Computed values

Si₃GeO₈ (No. 5) by PBEsol → formation energy -2.48 eV atom⁻¹
thortveitite (scandium disilicate), (110)-oriented surface, thickness t = 5.1 Å by WC (remark: doubtful: it includes the strain energy of another functional's geometry) → surface energy σ 1.16 J/m²
SnK₄Te₄ (No. 215), As_Te, 6.25% As doping by LDA → calculated largest gap near EF 0.352 eV, calculated energy separation between the highest filled and lowest empty states 0.000 eV
MoWGe₂Si₂(100) surface (No. 65), thickness t = 7.0 Å by PBE → mean nearest-neighbour distance 2.565 Å, separation of the film's two opposite outermost atomic planes 5.022 Å, smallest interatomic separation 2.501 Å
layered hexagonal scandium nitride, O_N, on 1 of 16 sublattice sites by r2SCAN → lattice parameter along the a axis 3.708 Å, c 4.485 Å, average distance from the impurity site to the 5 nearest atoms 2.217 Å, lattice volume change on a per-atom basis -0.311 %
Ge₅SiN₈ (No. 82), Bi_Ge (site 2 of 2), 20% Bi doping by PBE → lattice parameter along the a axis 7.027 Å, c 7.134 Å, average distance from the impurity site to the 4 nearest atoms 2.127 Å, lattice volume change on a per-atom basis 10.37 %
NaS (Cmcm), Ca substituting for Na (site 2 of 2), under +1.5% of biaxial strain in the (11-20) plane, 25% Ca by TPSS → net spin magnetization integrated over the cell 0.992 μ_B, largest atomic spin magnetic moment 0.270 μ_B
HZO (No. 113), neutral V_Zr, supercell of 24 atoms by r2SCAN → calculated largest gap near EF 3.369 eV, calculated energy separation between the highest filled and lowest empty states 0.086 eV
Al₃In₃P₂Sb₄ (No. 156) by r2SCAN → lattice parameter along the a axis 4.353 Å, c 21.26 Å
WMoSe2Te2 (P-6m2), neutral W vacancy, 24-atom cell by PBE (remark: doubtful: the moment doesn't fit the electron count, so bands are partly filled on this k-mesh) → net spin magnetization integrated over the cell 1.091 μ_B, largest atomic spin magnetic moment 0.294 μ_B
marcasite-type ruthenium diantimonide, neutral V_Sb, supercell of 24 atoms by r2SCAN → calculated energy separation between the highest filled and lowest empty states 0.000 eV
CdPbSn₂SeTe₃ (No. 47) by PBEsol → lattice parameter along the a axis 4.357 Å, lattice constant b 6.184 Å, c 8.662 Å, crystal density 7.249 g/cm^3, mean nearest-neighbour distance 3.017 Å, Pb–neighbour distance averaged over the 6 closest atoms 3.148 Å